{"compound": "amorphous HfO₂ with 6.7 OH/nm²", "system": "(cyclopentadienyl)trimethoxohafnium adsorbed on a full inhibitor layer of (dimethylamino)trimethylsilane (bound by SiMe3(NMe2) + H* → SiC3H9* + C2H7N; 2.5 per nm²), A = 1.19 nm², P = 10 Pa", "method": "transition-state theory on rev-vdW-DF2//r2SCAN+rVV10", "remark": "not checked against measurements; one patch of a glass that a learned potential made; with estimated vibrations", "log10 θeq of the intact molecule at 250 °C, neglecting reactions": -8.3}
{"compound": "clean (100) surface of TiN", "system": "reaction Hf(MeCp)2Me2 → C14H19Hf* + H* (by C-H scission, on the surface's metal atoms; Hf(MeCp)2Me2 = dimethylbis(methylcyclopentadienyl)hafnium), 1.78 nm² periodic slab model", "method": "r2SCAN+rVV10", "dTS(C–H) of the bond cleaved in the reaction [angstrom]": 1.47, "lower bound on the saddle-point imaginary frequency [1/cm]": 1125, "ZPE correction to ETS (reference: separated reactants) [eV]": -0.19}